According to r2SCAN+rVV10 shifted to the HSE06 gap, FrNbCl₆ (space group C2/c) has a refractive index at long wavelengths of 2.01, an electronic permittivity of 4.05, a refractive index at 589 nm of 2.12, a birefringence at long wavelengths of 0.017, a birefringence at 589 nm of 0.026 and a Abbe number of 11.

According to r2SCAN+U shifted to the HSE06 gap, Sr₂TiTaO₆ (space group P1̄) has a refractive index at long wavelengths of 2.18, an electronic permittivity of 4.77, a refractive index at 589 nm of 2.32, a birefringence at long wavelengths of 0.113, a birefringence at 589 nm of 0.224 and an onset of direct absorption at 1 per μm of 1.81 eV.

At the r2SCAN+U shifted to the HSE06 gap level, NiMn₂O₄ (nickel manganite) (space group Fdd2) shows a refractive index at long wavelengths of 2.17, an electronic permittivity of 4.72, a refractive index at 589 nm of 2.27, a birefringence at long wavelengths of 0.272, a birefringence at 589 nm of 0.286 and a Abbe number of 14.

According to r2SCAN+rVV10 shifted to the HSE06 gap, Tl₃PmSe₃ (space group P2₁/m) has a refractive index at long wavelengths of 2.86, an electronic permittivity of 8.16, a refractive index at 589 nm of 3.36, a birefringence at long wavelengths of 0.070, a birefringence at 589 nm of 0.152 and an onset of direct absorption at 1 per μm of 2.02 eV.

According to r2SCAN shifted to the HSE06 gap with spin–orbit coupling, Te2Se (space group Pnnm) has a refractive index at long wavelengths of 4.76, an electronic permittivity of 22.7, a refractive index at 589 nm of 4.00, a birefringence at long wavelengths of 2.159, a birefringence at 589 nm of 1.430 and an onset of direct absorption at 1 per μm of 0.89 eV.

According to r2SCAN shifted to the HSE06 gap, Sn₅(PO₄)₆ (space group R3̄) has a refractive index at long wavelengths of 1.69, an electronic permittivity of 2.86, a refractive index at 589 nm of 1.71, a birefringence at long wavelengths of 0.022, a birefringence at 589 nm of 0.022 and a Abbe number of 47.

According to r2SCAN shifted to the HSE06 gap, Na₄Sc₃AsS₈ (space group R3̄m) has a refractive index at long wavelengths of 2.55, an electronic permittivity of 6.52, a refractive index at 589 nm of 2.79, a birefringence at long wavelengths of 0.283, a birefringence at 589 nm of 0.430 and a Abbe number of 7.3.

At the r2SCAN+U shifted to the HSE06 gap level, K2UI2Cl4 (space group C2/m) shows a refractive index at long wavelengths of 1.73, an electronic permittivity of 3.01, a refractive index at 589 nm of 1.77, a birefringence at long wavelengths of 0.066, a birefringence at 589 nm of 0.081 and a Abbe number of 24.

According to r2SCAN shifted to the HSE06 gap, CsCrTe₂O₈ (space group P3̄) has a refractive index at long wavelengths of 1.78, an electronic permittivity of 3.16, a refractive index at 589 nm of 1.82, a birefringence at long wavelengths of 0.040, a birefringence at 589 nm of 0.049 and a Abbe number of 28.

According to r2SCAN+rVV10 shifted to the HSE06 gap, Cs₂Au₂ZrTe₄ (space group C222) has a refractive index at long wavelengths of 2.69, an electronic permittivity of 7.26, a refractive index at 589 nm of 3.19, a birefringence at long wavelengths of 0.101, a birefringence at 589 nm of 0.106 and an onset of direct absorption at 1 per μm of 2.22 eV.

At the r2SCAN+rVV10 shifted to the HSE06 gap level, AlSe (aluminium monoselenide) (space group P6₃/mmc) shows a refractive index at long wavelengths of 2.50, an electronic permittivity of 6.23, a refractive index at 589 nm of 2.68, a birefringence at long wavelengths of 0.130, a birefringence at 589 nm of 0.166 and an onset of direct absorption at 1 per μm of 2.99 eV.

At the r2SCAN shifted to the HSE06 gap level, stibiotantalite (TaSbO₄) shows a refractive index at long wavelengths of 2.24, an electronic permittivity of 5.01, a refractive index at 589 nm of 2.32, a birefringence at long wavelengths of 0.084, a birefringence at 589 nm of 0.098 and a Abbe number of 22. Experimentally, it has a refractive index of 2.46 (stibiotantalite, single crystal, at 589 nm, greatest principal value) and a size of the birefringence of 0.08 (stibiotantalite, single crystal, at 589 nm).

According to r2SCAN+U shifted to the HSE06 gap, Zn₂MnF₆ (space group R3) has a refractive index at long wavelengths of 1.49, an electronic permittivity of 2.21, a refractive index at 589 nm of 1.50, a birefringence at long wavelengths of 0.008, a birefringence at 589 nm of 0.008 and a Abbe number of 70.

At the r2SCAN+rVV10 shifted to the HSE06 gap level, PbIn₂I₈ (space group C2/m) shows a refractive index at long wavelengths of 2.17, an electronic permittivity of 4.71, a refractive index at 589 nm of 2.30, a birefringence at long wavelengths of 0.101, a birefringence at 589 nm of 0.124 and an onset of direct absorption at 1 per μm of 2.80 eV.

At the r2SCAN shifted to the HSE06 gap level, ZnSe₂O₅ (zinc diselenite) (space group C2/c) shows a refractive index at long wavelengths of 1.96, an electronic permittivity of 3.85, a refractive index at 589 nm of 2.01, a birefringence at long wavelengths of 0.236, a birefringence at 589 nm of 0.266 and a Abbe number of 28.

At the r2SCAN+rVV10 shifted to the HSE06 gap level, LiTlTcCl6 (space group P-31c) shows a refractive index at long wavelengths of 2.02, an electronic permittivity of 4.08, a refractive index at 589 nm of 2.16, a birefringence at long wavelengths of 0.048, a birefringence at 589 nm of 0.076 and an onset of direct absorption at 1 per μm of 2.70 eV.